Calculated properties

Q: What does r2SCAN ΔSCF on r2SCAN+rVV10 geometries give for a surface Co atom (bonded to 9 Co, and to N and F of the adsorbate; 0.3 Å above the adsorbate-free surface's top heavy atom) beside reacted NF3 (split into N (on Co) and 3 × F (on Co)) on bare Co(0001) surface (adsorbed at a surface density of 1.19 × 10¹⁴ per cm²) (remark: its lab check passed, but had no case like this; other products may be lower; about the mean of a spin-split line)?
A: The Co 2p3/2 CLS relative to the substrate component is -0.03 eV, the initial-state term of ΔE_B(Co 2p3/2) relative to the substrate line is 0.10 eV and the final-state component of the Co 2p3/2 CLS (referenced to the substrate line) is -0.13 eV.